Simulation summary

[DFT (PBEsol)] CsB3H (I4/mmm, No. 139): bulk modulus = 32 GPa